Relaxed structures from a DFT study of a neutral S atom on Ge's site in Cl-covered Ge(110)

They can include metastable forms and reference structures, such as a clean host or a free molecule. Learned potentials proposed many of the starting structures, and made any amorphous part.

A slab (Cl12Ge107H12S), relaxed in r2SCAN+rVV10 with the first 24 atoms held:
132
Lattice="12.0007 0 0 0 11.3144 0 0 0 32.5" pbc="T T F"
H 0 0.889 6
H 4 0.889 6
H 8.001 0.889 6
H 2 3.354 6
H 6 3.354 6
H 10.001 3.354 6
H 0 6.546 6
H 4 6.546 6
H 8.001 6.546 6
H 2 9.011 6
H 6 9.011 6
H 10.001 9.011 6
Ge 0 0 7.257
Ge 4 0 7.257
Ge 8.001 0 7.257
Ge 2 4.243 7.257
Ge 6 4.243 7.257
Ge 10.001 4.243 7.257
Ge 0 5.657 7.257
Ge 4 5.657 7.257
Ge 8.001 5.657 7.257
Ge 2 9.9 7.257
Ge 6 9.9 7.257
Ge 10.001 9.9 7.257
Ge 4 1.414 9.241
Ge 8.002 1.414 9.24
Ge 11.999 1.414 9.24
Ge 1.999 2.824 9.233
Ge 6.001 2.824 9.233
Ge 10.001 2.827 9.236
Ge 0 7.072 9.241
Ge 4 7.075 9.232
Ge 8 7.072 9.241
Ge 1.999 8.485 9.235
Ge 6.001 8.485 9.235
Ge 10.001 8.484 9.236
Ge 4 0.001 11.24
Ge 8.002 0 11.238
Ge 11.999 0.001 11.238
Ge 2 4.241 11.221
Ge 6.001 4.241 11.221
Ge 10.001 4.243 11.227
Ge 0.001 5.656 11.237
Ge 4 5.655 11.217
Ge 8 5.656 11.237
Ge 1.998 9.901 11.227
Ge 6.002 9.901 11.227
Ge 10.001 9.898 11.229
Ge 4 1.416 13.244
Ge 8.003 1.415 13.24
Ge 11.998 1.415 13.241
Ge 1.997 2.83 13.218
Ge 6.004 2.83 13.218
Ge 10.001 2.832 13.225
Ge -0.001 7.066 13.243
Ge 4 7.07 13.209
Ge 8.001 7.066 13.243
Ge 1.999 8.483 13.219
Ge 6.002 8.483 13.219
Ge 10.001 8.48 13.222
Ge 1.997 4.247 15.209
Ge 6.004 4.247 15.209
Ge 10.001 4.237 15.228
Ge 4 5.659 15.202
Ge 1.995 9.901 15.211
Ge 6.006 9.901 15.211
Ge 10.001 9.893 15.216
Ge 4 11.31 15.246
Ge 8.006 11.31 15.243
Ge 11.995 11.31 15.243
Ge 8.006 5.662 15.259
Ge 11.995 5.662 15.259
Ge 1.991 2.811 17.184
Ge 6.01 2.811 17.184
Ge 10.001 2.812 17.218
Ge 4 7.09 17.181
Ge 1.995 8.492 17.202
Ge 6.005 8.492 17.202
Ge 10.001 8.514 17.233
Ge 0.003 1.396 17.261
Ge 4.001 1.409 17.255
Ge 7.998 1.396 17.26
Ge 8.008 7.079 17.275
Ge 11.993 7.079 17.275
Ge 2.007 4.251 19.14
Ge 5.994 4.251 19.14
Ge 4 5.654 19.141
Ge 10.001 4.229 19.204
Ge 2.015 9.879 19.212
Ge 5.986 9.878 19.212
Ge 10.001 9.961 19.217
Ge 0.037 0.022 19.311
Ge 7.964 0.022 19.311
Ge 8.005 5.647 19.286
Ge 11.997 5.647 19.286
Ge 4.001 11.308 19.274
Ge 2.075 2.885 21.147
Ge 5.926 2.885 21.147
Ge 2.08 8.375 21.135
Ge 5.921 8.375 21.135
Ge 10.001 2.793 21.173
Ge 10.001 8.497 21.152
Ge 4 1.408 21.303
Ge 0.059 1.475 21.339
Ge 7.942 1.475 21.339
Ge 4 6.836 21.262
Ge 0.001 7.114 21.281
Ge 8 7.114 21.281
Ge 10.001 4.25 23.095
Ge 2.111 4.382 23.084
Ge 5.89 4.382 23.085
Ge 2.038 9.816 23.073
Ge 5.963 9.816 23.073
Ge 10.001 9.948 23.081
Ge 0.015 5.647 23.278
Ge 7.986 5.647 23.278
Ge 0.056 11.209 23.254
Ge 4.001 11.206 23.259
Ge 7.945 11.209 23.254
S 4 5.768 23.58
Cl 2.045 2.985 24.694
Cl 5.956 2.985 24.694
Cl 10.001 2.976 24.821
Cl 2.13 8.516 24.788
Cl 5.872 8.516 24.788
Cl 10.001 8.687 24.82
Cl 0.093 0.435 25.339
Cl 4 0.434 25.341
Cl 7.908 0.435 25.339
Cl 8.032 6.114 25.374
Cl 11.97 6.114 25.374
Cl 4.001 5.409 25.873

A slab (Cl12Ge107H12S), relaxed in r2SCAN+rVV10 with the first 24 atoms held:
132
Lattice="12.0007 0 0 0 11.3144 0 0 0 32.5" pbc="T T F"
H 0 0.889 6
H 4 0.889 6
H 8.001 0.889 6
H 2 3.354 6
H 6 3.354 6
H 10.001 3.354 6
H 0 6.546 6
H 4 6.546 6
H 8.001 6.546 6
H 2 9.011 6
H 6 9.011 6
H 10.001 9.011 6
Ge 0 0 7.257
Ge 4 0 7.257
Ge 8.001 0 7.257
Ge 2 4.243 7.257
Ge 6 4.243 7.257
Ge 10.001 4.243 7.257
Ge 0 5.657 7.257
Ge 4 5.657 7.257
Ge 8.001 5.657 7.257
Ge 2 9.9 7.257
Ge 6 9.9 7.257
Ge 10.001 9.9 7.257
Ge 0 1.417 9.233
Ge 4.001 1.416 9.235
Ge 8 1.416 9.234
Ge 2.001 2.828 9.238
Ge 5.999 2.828 9.238
Ge 10 2.828 9.24
Ge 0 7.075 9.234
Ge 4.001 7.074 9.238
Ge 8 7.074 9.235
Ge 2 8.486 9.239
Ge 6 8.486 9.242
Ge 10 8.486 9.239
Ge 0 0.002 11.223
Ge 4.002 0.001 11.226
Ge 7.999 0.001 11.225
Ge 2 4.245 11.231
Ge 5.999 4.243 11.233
Ge 10 4.245 11.235
Ge 0 5.66 11.224
Ge 4 5.659 11.233
Ge 7.999 5.656 11.225
Ge 2.001 9.903 11.233
Ge 6 9.898 11.243
Ge 10 9.902 11.235
Ge 4.002 1.416 13.219
Ge 7.999 1.417 13.217
Ge 11.999 1.419 13.215
Ge 2.002 2.832 13.231
Ge 6 2.833 13.235
Ge 9.998 2.833 13.238
Ge 0 7.078 13.217
Ge 3.999 7.075 13.231
Ge 7.999 7.066 13.221
Ge 2.001 8.491 13.236
Ge 9.993 8.484 13.233
Ge 6.003 8.486 13.252
Ge 4.012 0.003 15.213
Ge 7.994 0.012 15.214
Ge 2.001 4.241 15.238
Ge 10.007 4.244 15.244
Ge 6.007 4.253 15.237
Ge 0.003 5.659 15.205
Ge 4.005 5.659 15.234
Ge 8.009 5.664 15.224
Ge 2.003 9.912 15.235
Ge 9.984 9.893 15.238
Ge 11.983 11.295 15.19
Ge 6.005 9.896 15.262
Ge 4.008 1.412 17.206
Ge 7.996 1.435 17.201
Ge 11.977 1.376 17.179
Ge 1.969 2.764 17.197
Ge 4.016 7.131 17.206
Ge 7.997 7.079 17.216
Ge 11.992 7.074 17.193
Ge 1.987 8.491 17.235
Ge 10 2.834 17.256
Ge 5.992 2.859 17.251
Ge 6.026 8.534 17.313
Ge 9.997 8.496 17.259
Ge 3.937 5.529 19.055
Ge 8.005 0.005 19.168
Ge 1.933 4.15 19.205
Ge 8.026 5.716 19.238
Ge 11.996 5.659 19.176
Ge 2.065 9.904 19.24
Ge 0.029 11.293 19.18
Ge 4.078 11.297 19.181
Ge 6.041 4.282 19.284
Ge 9.996 4.26 19.268
Ge 10.01 9.924 19.266
Ge 6.055 9.857 19.401
S 3.119 6.486 21.032
Ge 0.008 1.426 21.129
Ge 3.992 1.41 21.149
Ge 8.026 1.442 21.119
Ge 11.908 7.118 21.125
Ge 7.925 7.242 21.14
Ge 6 2.787 21.232
Ge 2.003 2.809 21.284
Ge 10.015 2.829 21.277
Ge 5.729 8.304 21.329
Ge 1.894 8.494 21.283
Ge 9.954 8.533 21.294
Ge 3.983 5.589 22.98
Ge 8.093 5.753 23.029
Ge 0.07 11.279 23.047
Ge 8.024 0.069 23.091
Ge 6.101 4.401 23.066
Ge 0.016 5.686 23.06
Ge 4.153 11.296 23.093
Ge 10.034 4.333 23.239
Ge 6.133 9.909 23.196
Ge 1.975 4.293 23.294
Ge 2.129 9.982 23.272
Ge 10.02 10.039 23.257
Cl 3.989 7.216 24.363
Cl 0.097 1.272 24.754
Cl 3.992 1.253 24.816
Cl 7.94 1.433 24.753
Cl 0.007 6.966 24.782
Cl 7.985 6.866 24.855
Cl 5.755 3.98 25.159
Cl 10.057 3.822 25.329
Cl 6.079 9.515 25.334
Cl 9.979 9.482 25.337
Cl 1.972 3.825 25.395
Cl 1.998 9.506 25.369

A slab (Cl12Ge107H12S), relaxed in r2SCAN+rVV10 with the first 24 atoms held:
132
Lattice="12.0007 0 0 0 11.3144 0 0 0 32.5" pbc="T T F"
H 0 0.889 6
H 4 0.889 6
H 8.001 0.889 6
H 2 3.354 6
H 6 3.354 6
H 10.001 3.354 6
H 0 6.546 6
H 4 6.546 6
H 8.001 6.546 6
H 2 9.011 6
H 6 9.011 6
H 10.001 9.011 6
Ge 0 0 7.257
Ge 4 0 7.257
Ge 8.001 0 7.257
Ge 2 4.243 7.257
Ge 6 4.243 7.257
Ge 10.001 4.243 7.257
Ge 0 5.657 7.257
Ge 4 5.657 7.257
Ge 8.001 5.657 7.257
Ge 2 9.9 7.257
Ge 6 9.9 7.257
Ge 10.001 9.9 7.257
Ge -0.001 1.414 9.24
Ge 4 1.415 9.241
Ge 8.002 1.414 9.24
Ge 1.999 2.826 9.236
Ge 6.002 2.826 9.236
Ge 10.001 2.827 9.235
Ge 0 7.072 9.24
Ge 4 7.075 9.232
Ge 8.001 7.072 9.24
Ge 2 8.485 9.234
Ge 6.001 8.485 9.234
Ge 10.001 8.484 9.236
Ge 4 0 11.24
Ge 8.002 0 11.238
Ge 11.999 0 11.238
Ge 1.999 4.242 11.228
Ge 6.002 4.242 11.228
Ge 10.001 4.244 11.225
Ge -0.001 5.658 11.236
Ge 4 5.654 11.218
Ge 8.001 5.658 11.236
Ge 1.999 9.901 11.225
Ge 6.002 9.901 11.225
Ge 10.001 9.898 11.229
Ge 4 1.415 13.244
Ge 8.004 1.416 13.24
Ge 11.997 1.416 13.24
Ge 1.998 2.828 13.226
Ge 6.003 2.828 13.226
Ge 10.001 2.832 13.221
Ge 4 7.072 13.207
Ge 8.004 7.068 13.242
Ge 11.997 7.068 13.242
Ge 1.997 8.483 13.216
Ge 6.003 8.483 13.216
Ge 10.001 8.49 13.23
Ge 0 0.009 15.25
Ge 4 -0.001 15.25
Ge 8.001 0.009 15.25
Ge 1.994 4.24 15.224
Ge 6.006 4.24 15.224
Ge 10.001 4.228 15.227
Ge 4 5.644 15.191
Ge 1.993 9.908 15.202
Ge 6.008 9.909 15.202
Ge 10.001 9.906 15.227
Ge 8.007 5.656 15.251
Ge 11.994 5.656 15.251
Ge 4 7.118 17.136
Ge 2.012 2.834 17.228
Ge 5.989 2.834 17.228
Ge 10.001 2.8 17.218
Ge 1.982 8.491 17.185
Ge 6.019 8.491 17.184
Ge 10.001 8.505 17.229
Ge 0.016 1.403 17.276
Ge 4 1.407 17.265
Ge 7.985 1.403 17.276
Ge 8.013 7.065 17.264
Ge 11.988 7.065 17.264
Ge 4 5.663 19.077
Ge 1.999 4.24 19.233
Ge 6.002 4.24 19.233
Ge 10.001 4.196 19.207
Ge 2.018 9.898 19.177
Ge 5.983 9.898 19.177
Ge 10.001 9.923 19.224
Ge 0.022 0.01 19.319
Ge 4 0.014 19.301
Ge 7.979 0.01 19.319
Ge 8.014 5.628 19.262
Ge 11.988 5.628 19.262
S 4 7.027 20.997
Ge 2.003 8.389 21.099
Ge 5.998 8.389 21.099
Ge 10.001 8.425 21.142
Ge 10.001 2.759 21.178
Ge 0.074 1.473 21.319
Ge 4 1.458 21.308
Ge 7.926 1.473 21.319
Ge 2.057 2.937 21.294
Ge 5.944 2.937 21.295
Ge 8.012 6.964 21.324
Ge 11.99 6.964 21.324
Ge 10.001 4.204 23.103
Ge 2.061 9.795 23.09
Ge 5.94 9.795 23.09
Ge 10.001 9.88 23.057
Ge 2.304 4.425 23.248
Ge 5.697 4.425 23.248
Ge 0.037 11.172 23.189
Ge 4 11.222 23.244
Ge 7.964 11.171 23.189
Ge 0.079 5.43 23.283
Ge 7.922 5.43 23.283
Ge 4 6.222 24.023
Cl 1.981 2.911 24.769
Cl 6.02 2.912 24.77
Cl 10 2.865 24.787
Cl 10.001 8.681 24.827
Cl 2.019 8.629 24.899
Cl 5.982 8.629 24.898
Cl 0.094 0.34 25.284
Cl 7.906 0.34 25.284
Cl 4 0.387 25.334
Cl 8.053 6.102 25.33
Cl 11.949 6.102 25.331
Cl 4 5.58 26.119

A slab (Cl12Ge107H12S), relaxed in r2SCAN+rVV10 with the first 24 atoms held:
132
Lattice="12.0007 0 0 0 11.3144 0 0 0 32.5" pbc="T T F"
H 0 0.889 6
H 4 0.889 6
H 8.001 0.889 6
H 2 3.354 6
H 6 3.354 6
H 10.001 3.354 6
H 0 6.546 6
H 4 6.546 6
H 8.001 6.546 6
H 2 9.011 6
H 6 9.011 6
H 10.001 9.011 6
Ge 0 0 7.257
Ge 4 0 7.257
Ge 8.001 0 7.257
Ge 2 4.243 7.257
Ge 6 4.243 7.257
Ge 10.001 4.243 7.257
Ge 0 5.657 7.257
Ge 4 5.657 7.257
Ge 8.001 5.657 7.257
Ge 2 9.9 7.257
Ge 6 9.9 7.257
Ge 10.001 9.9 7.257
Ge 4 1.415 9.241
Ge 8.002 1.414 9.241
Ge 11.999 1.414 9.241
Ge 1.998 2.825 9.233
Ge 6.003 2.825 9.233
Ge 10.001 2.828 9.237
Ge -0.001 7.071 9.242
Ge 4 7.078 9.225
Ge 8.001 7.071 9.242
Ge 1.998 8.486 9.238
Ge 6.002 8.486 9.238
Ge 10.001 8.484 9.236
Ge 4 0.002 11.241
Ge 8.004 0.001 11.238
Ge 11.997 0.001 11.238
Ge 1.998 4.241 11.223
Ge 6.003 4.241 11.223
Ge 10.001 4.237 11.235
Ge 4 5.653 11.202
Ge 8.003 5.657 11.241
Ge 11.998 5.657 11.241
Ge 1.997 9.904 11.231
Ge 6.003 9.904 11.231
Ge 10.001 9.898 11.228
Ge 0 1.404 13.248
Ge 4 1.414 13.247
Ge 8.001 1.404 13.248
Ge 1.993 2.823 13.215
Ge 6.007 2.823 13.215
Ge 10.001 2.824 13.235
Ge 4 7.083 13.178
Ge 8.004 7.073 13.244
Ge 11.997 7.073 13.244
Ge 1.996 8.49 13.227
Ge 6.005 8.489 13.226
Ge 10.001 8.494 13.231
Ge 4 5.622 15.127
Ge 1.982 4.243 15.203
Ge 6.018 4.243 15.203
Ge 10.001 4.238 15.233
Ge 2.01 9.888 15.238
Ge 5.99 9.888 15.238
Ge 10 9.91 15.227
Ge 0.007 0 15.266
Ge 4 0 15.256
Ge 7.993 0 15.266
Ge 8.011 5.671 15.258
Ge 11.99 5.671 15.258
Ge 4 7.07 17.072
Ge 2.006 2.818 17.186
Ge 5.994 2.818 17.186
Ge 10.001 2.831 17.232
Ge 10.001 8.538 17.243
Ge 0.003 1.408 17.289
Ge 4 1.401 17.274
Ge 7.998 1.408 17.289
Ge 8.017 7.092 17.269
Ge 11.984 7.092 17.269
Ge 1.991 8.49 17.259
Ge 6.009 8.49 17.259
S 4 5.595 18.917
Ge 1.99 4.242 19.166
Ge 6.01 4.242 19.166
Ge 10.001 4.252 19.217
Ge 10.001 9.968 19.235
Ge 0.044 0.022 19.33
Ge 4 0.018 19.312
Ge 7.957 0.022 19.33
Ge 0.004 5.725 19.308
Ge 7.996 5.725 19.308
Ge 2.027 9.881 19.277
Ge 5.973 9.881 19.277
Ge 10.001 2.812 21.173
Ge 2.122 8.382 21.201
Ge 5.878 8.382 21.201
Ge 10.001 8.493 21.157
Ge 0.079 1.528 21.313
Ge 4 1.466 21.323
Ge 7.922 1.528 21.313
Ge 2.098 2.981 21.276
Ge 5.903 2.981 21.276
Ge 0.02 7.14 21.336
Ge 7.98 7.14 21.336
Ge 4 6.779 21.521
Ge 10.001 9.992 23.047
Ge 10 4.273 23.088
Ge 2.024 9.882 23.095
Ge 5.977 9.882 23.095
Ge 2.178 4.449 23.241
Ge 5.822 4.448 23.242
Ge 0.028 5.574 23.252
Ge 7.971 5.575 23.252
Ge 0.044 11.272 23.25
Ge 4.001 11.253 23.271
Ge 7.957 11.272 23.25
Ge 4 6.018 23.886
Cl 1.909 2.971 24.794
Cl 6.093 2.971 24.794
Cl 10 2.982 24.801
Cl 10.001 8.748 24.793
Cl 2.062 8.67 24.877
Cl 5.939 8.671 24.877
Cl 0.009 0.433 25.349
Cl 7.991 0.432 25.349
Cl 4 0.504 25.341
Cl 8.06 6.176 25.323
Cl 11.941 6.176 25.323
Cl 3.999 5.919 26.061

A slab (Cl12Ge107H12S), relaxed in r2SCAN+rVV10 with the first 24 atoms held:
132
Lattice="12.0007 0 0 0 11.3144 0 0 0 32.5" pbc="T T F"
H 0 0.889 6
H 4 0.889 6
H 8.001 0.889 6
H 2 3.354 6
H 6 3.354 6
H 10.001 3.354 6
H 0 6.546 6
H 4 6.546 6
H 8.001 6.546 6
H 2 9.011 6
H 6 9.011 6
H 10.001 9.011 6
Ge 0 0 7.257
Ge 4 0 7.257
Ge 8.001 0 7.257
Ge 2 4.243 7.257
Ge 6 4.243 7.257
Ge 10.001 4.243 7.257
Ge 0 5.657 7.257
Ge 4 5.657 7.257
Ge 8.001 5.657 7.257
Ge 2 9.9 7.257
Ge 6 9.9 7.257
Ge 10.001 9.9 7.257
Ge 4 1.411 9.244
Ge 8.003 1.412 9.241
Ge 11.998 1.412 9.241
Ge 1.997 2.821 9.238
Ge 6.003 2.821 9.238
Ge 10.001 2.827 9.236
Ge -0.001 7.074 9.242
Ge 4 7.082 9.215
Ge 8.001 7.074 9.242
Ge 1.997 8.487 9.233
Ge 6.003 8.487 9.233
Ge 10.001 8.491 9.243
Ge 0.003 0.009 11.247
Ge 7.998 0.009 11.247
Ge 1.999 4.237 11.23
Ge 6.001 4.237 11.23
Ge 10.001 4.25 11.221
Ge 4 5.644 11.176
Ge 0.002 5.657 11.237
Ge 7.999 5.657 11.237
Ge 1.996 9.9 11.227
Ge 6.004 9.9 11.227
Ge 10.001 9.905 11.243
Ge 4 11.313 11.245
Ge 4 7.07 13.146
Ge 8.004 1.435 13.247
Ge 11.997 1.435 13.247
Ge 10.001 2.844 13.216
Ge 8.004 7.057 13.248
Ge 11.997 7.057 13.248
Ge 1.993 8.477 13.217
Ge 6.008 8.477 13.217
Ge 10.001 8.48 13.235
Ge 4 1.408 13.256
Ge 2.017 2.845 13.25
Ge 5.984 2.845 13.251
Ge 4 5.628 15.113
Ge 10.001 4.197 15.247
Ge 1.969 9.936 15.179
Ge 6.032 9.936 15.178
Ge 10.001 9.883 15.237
Ge 8.025 0.023 15.251
Ge 11.976 0.023 15.251
Ge 1.98 4.22 15.298
Ge 6.02 4.22 15.298
Ge 8.015 5.633 15.255
Ge 11.986 5.633 15.255
Ge 4 11.307 15.262
S 4 7.582 16.445
Ge 10.001 2.777 17.249
Ge 10.001 8.449 17.233
Ge 1.927 8.526 17.167
Ge 6.074 8.526 17.167
Ge 0.013 1.377 17.298
Ge 4 1.384 17.282
Ge 7.987 1.377 17.298
Ge 2.005 2.809 17.303
Ge 5.995 2.809 17.303
Ge 0.003 6.972 17.306
Ge 7.998 6.972 17.306
Ge 10.001 4.185 19.23
Ge 4 5.809 19.154
Ge 10.001 9.843 19.226
Ge 2.112 4.234 19.283
Ge 5.889 4.234 19.283
Ge 0.037 5.546 19.329
Ge 7.963 5.546 19.329
Ge 2.053 9.802 19.257
Ge 5.947 9.802 19.257
Ge 0.024 11.221 19.29
Ge 7.976 11.221 19.29
Ge 4 11.279 19.303
Ge 1.998 2.747 21.196
Ge 6.002 2.747 21.196
Ge 10.001 2.684 21.151
Ge 2.045 8.342 21.206
Ge 5.956 8.342 21.206
Ge 10.001 8.384 21.17
Ge 0.024 1.326 21.329
Ge 7.977 1.326 21.329
Ge 4 1.368 21.335
Ge 0.004 7.011 21.312
Ge 7.996 7.011 21.312
Ge 4 6.891 21.365
Ge 10 4.144 23.076
Ge 2.023 4.17 23.147
Ge 5.978 4.17 23.147
Ge 2.008 9.811 23.114
Ge 5.992 9.811 23.114
Ge 10 9.809 23.112
Ge 0.003 5.483 23.257
Ge 7.997 5.483 23.257
Ge -0.001 11.129 23.292
Ge 8.001 11.129 23.292
Ge 4 11.155 23.275
Ge 4 5.531 23.425
Cl 10 2.874 24.804
Cl 2.051 8.519 24.828
Cl 5.949 8.519 24.827
Cl 10.001 8.543 24.839
Cl 1.91 2.886 24.862
Cl 6.091 2.886 24.862
Cl 8.031 6.013 25.344
Cl 11.97 6.013 25.344
Cl 8.014 0.322 25.384
Cl 11.987 0.322 25.384
Cl 4 0.392 25.354
Cl 4 5.932 25.547

A slab (Cl12Ge107H12S), relaxed in r2SCAN+rVV10 with the first 24 atoms held:
132
Lattice="12.0007 0 0 0 11.3144 0 0 0 32.5" pbc="T T F"
H 0 0.889 6
H 4 0.889 6
H 8.001 0.889 6
H 2 3.354 6
H 6 3.354 6
H 10.001 3.354 6
H 0 6.546 6
H 4 6.546 6
H 8.001 6.546 6
H 2 9.011 6
H 6 9.011 6
H 10.001 9.011 6
Ge 0 0 7.257
Ge 4 0 7.257
Ge 8.001 0 7.257
Ge 2 4.243 7.257
Ge 6 4.243 7.257
Ge 10.001 4.243 7.257
Ge 0 5.657 7.257
Ge 4 5.657 7.257
Ge 8.001 5.657 7.257
Ge 2 9.9 7.257
Ge 6 9.9 7.257
Ge 10.001 9.9 7.257
Ge 4 1.416 9.242
Ge 8.005 1.413 9.241
Ge 11.996 1.413 9.241
Ge 2 2.826 9.238
Ge 6 2.826 9.238
Ge 10.001 2.828 9.233
Ge 4 7.083 9.227
Ge 8.005 7.066 9.243
Ge 11.996 7.066 9.243
Ge 1.993 8.481 9.234
Ge 6.008 8.481 9.234
Ge 10.001 8.485 9.239
Ge 4 0 11.24
Ge 1.99 4.23 11.24
Ge 6.01 4.23 11.241
Ge 10.001 4.227 11.235
Ge 4 5.613 11.168
Ge 8.004 5.649 11.24
Ge 11.997 5.65 11.241
Ge 1.999 9.903 11.218
Ge 6.002 9.904 11.218
Ge 10.001 9.887 11.239
Ge 8.007 11.312 11.242
Ge 11.995 11.312 11.242
Ge 2.001 2.814 13.239
Ge 6 2.815 13.239
Ge 10.001 2.813 13.234
S 4 7.05 13.204
Ge 1.94 8.519 13.214
Ge 6.06 8.52 13.214
Ge 10 8.471 13.235
Ge 0.001 1.395 13.256
Ge 4.001 1.399 13.252
Ge 8 1.395 13.256
Ge 0.001 7.045 13.253
Ge 7.998 7.044 13.253
Ge 1.994 4.21 15.245
Ge 6.006 4.209 15.247
Ge 10.001 4.223 15.232
Ge 2.009 9.877 15.235
Ge 5.992 9.877 15.235
Ge 10.001 9.878 15.231
Ge 0.003 5.637 15.267
Ge 7.997 5.636 15.267
Ge 0.001 11.291 15.263
Ge 4 11.302 15.261
Ge 8 11.29 15.264
Ge 4 5.578 15.355
Ge 1.993 2.795 17.232
Ge 6.008 2.795 17.233
Ge 10.001 2.804 17.224
Ge 2.001 8.454 17.223
Ge 6 8.454 17.223
Ge 10.001 8.463 17.223
Ge 4 1.393 17.277
Ge 8.008 1.38 17.288
Ge 11.994 1.38 17.288
Ge 4.001 7.041 17.301
Ge 8.002 7.046 17.279
Ge 11.999 7.046 17.279
Ge 2.002 4.223 19.206
Ge 5.999 4.223 19.207
Ge 10.001 4.225 19.204
Ge 2 9.878 19.204
Ge 6.001 9.878 19.204
Ge 10.001 9.866 19.218
Ge 0.002 5.631 19.296
Ge 4.001 5.63 19.318
Ge 7.999 5.631 19.296
Ge 4 11.287 19.289
Ge 8.006 11.279 19.303
Ge 11.996 11.279 19.302
Ge 2.001 2.788 21.165
Ge 6 2.788 21.166
Ge 10.001 2.78 21.158
Ge 2.003 8.44 21.163
Ge 5.998 8.439 21.163
Ge 10.001 8.43 21.172
Ge 0.002 1.401 21.312
Ge 4 1.404 21.302
Ge 7.998 1.401 21.312
Ge 0.004 7.056 21.311
Ge 4 7.056 21.339
Ge 7.996 7.056 21.311
Ge 2.008 4.224 23.103
Ge 5.993 4.225 23.104
Ge 10.001 4.221 23.089
Ge 2 9.882 23.091
Ge 6.001 9.882 23.091
Ge 10.001 9.878 23.098
Ge 0.003 5.549 23.267
Ge 7.998 5.549 23.268
Ge 4.001 5.567 23.312
Ge -0.001 11.213 23.276
Ge 4 11.213 23.261
Ge 8.002 11.213 23.276
Cl 1.987 2.948 24.826
Cl 6.013 2.948 24.827
Cl 10 2.948 24.816
Cl 2.019 8.601 24.812
Cl 5.982 8.601 24.812
Cl 10.001 8.621 24.835
Cl 4 0.416 25.35
Cl 8.003 0.405 25.368
Cl 11.999 0.405 25.368
Cl 4 6.046 25.412
Cl 8.004 6.072 25.355
Cl 11.997 6.072 25.355

A slab (Cl11Ge107H12S, net moment 1 μB), relaxed in r2SCAN+rVV10 with the first 24 atoms held:
131
Lattice="12.0007 0 0 0 11.3144 0 0 0 32.5" pbc="T T F"
H 0 0.889 6
H 4 0.889 6
H 8.001 0.889 6
H 2 3.354 6
H 6 3.354 6
H 10.001 3.354 6
H 0 6.546 6
H 4 6.546 6
H 8.001 6.546 6
H 2 9.011 6
H 6 9.011 6
H 10.001 9.011 6
Ge 0 0 7.257
Ge 4 0 7.257
Ge 8.001 0 7.257
Ge 2 4.243 7.257
Ge 6 4.243 7.257
Ge 10.001 4.243 7.257
Ge 0 5.657 7.257
Ge 4 5.657 7.257
Ge 8.001 5.657 7.257
Ge 2 9.9 7.257
Ge 6 9.9 7.257
Ge 10.001 9.9 7.257
Ge 0 1.415 9.238
Ge 4.001 1.417 9.236
Ge 8.001 1.416 9.236
Ge 2 2.827 9.239
Ge 6.002 2.828 9.237
Ge 10.001 2.827 9.237
Ge 0 7.073 9.236
Ge 4 7.072 9.237
Ge 8.001 7.073 9.238
Ge 2 8.484 9.236
Ge 6 8.484 9.237
Ge 10.001 8.486 9.24
Ge 0.001 0.001 11.234
Ge 4.001 0.002 11.228
Ge 8.001 0 11.228
Ge 2 4.241 11.236
Ge 6.003 4.243 11.23
Ge 10.002 4.243 11.23
Ge 0.001 5.657 11.227
Ge 4 5.655 11.229
Ge 8.003 5.659 11.232
Ge 2.001 9.902 11.226
Ge 6.001 9.9 11.229
Ge 10.002 9.9 11.238
Ge 0 1.413 13.235
Ge 4.001 1.417 13.226
Ge 8.002 1.413 13.225
Ge 1.998 2.831 13.241
Ge 6.003 2.829 13.228
Ge 10.001 2.829 13.229
Ge 0.002 7.074 13.22
Ge 4.001 7.07 13.225
Ge 8.004 7.072 13.232
Ge 2.003 8.488 13.22
Ge 6.001 8.484 13.225
Ge 10.003 8.487 13.24
Ge 4.003 0.003 15.223
Ge 1.996 4.246 15.247
Ge 6.004 4.246 15.225
Ge 10.007 4.244 15.227
Ge 4.001 5.655 15.223
Ge 8.005 5.658 15.233
Ge 11.999 5.665 15.218
Ge 2.002 9.903 15.216
Ge 6.001 9.897 15.224
Ge 10.003 9.896 15.248
Ge 0.001 11.313 15.236
Ge 8.004 11.308 15.22
Ge 0.008 1.404 17.242
Ge 4.002 1.426 17.217
Ge 8.014 1.419 17.205
Ge 6.015 2.824 17.218
Ge 10.013 2.827 17.223
Ge 3.995 7.073 17.218
Ge 8.004 7.069 17.237
Ge 11.99 7.078 17.215
Ge 1.997 8.482 17.206
Ge 6.001 8.485 17.225
Ge 1.996 2.832 17.255
Ge 9.992 8.499 17.269
Ge 3.997 0.014 19.209
Ge 7.994 0.042 19.219
Ge 6.016 4.246 19.21
Ge 10.011 4.222 19.234
Ge 3.992 5.597 19.174
Ge 8.023 5.655 19.24
Ge 11.991 5.658 19.201
Ge 2.02 9.888 19.201
Ge 6.011 9.935 19.198
Ge 0.017 11.301 19.246
Ge 1.973 4.221 19.28
Ge 9.994 9.932 19.281
Ge 4.074 7.08 21.096
Ge 3.93 1.454 21.188
Ge 7.936 1.481 21.205
Ge 10.007 2.762 21.211
Ge 5.908 2.868 21.227
Ge 8.042 7.111 21.216
Ge 11.984 7.097 21.169
Ge 2.023 8.419 21.159
Ge 6.04 8.492 21.164
Ge 0.024 1.383 21.257
Ge 1.958 2.878 21.35
Ge 10.014 8.533 21.307
Ge 7.933 0.01 23.132
Ge 10.076 4.257 23.117
Ge 5.959 4.484 23.097
Ge 0.06 5.647 23.102
S 4.321 6.104 23.145
Ge 2.049 9.839 23.114
Ge 5.971 9.916 23.131
Ge 3.981 11.277 23.098
Ge 8.083 5.64 23.156
Ge 0.057 11.22 23.222
Ge 2.205 4.481 23.286
Ge 9.964 10.018 23.302
Cl 11.698 6.763 24.904
Cl 2.332 8.716 24.929
Cl 3.92 0.949 25
Cl 7.681 1.121 24.954
Cl 5.895 8.943 25.042
Cl 0.304 0.893 25.109
Cl 10.109 3.379 25.074
Cl 5.604 3.811 25.096
Cl 8.105 6.514 25.107
Cl 2.057 3.825 25.34
Cl 9.803 9.373 25.348
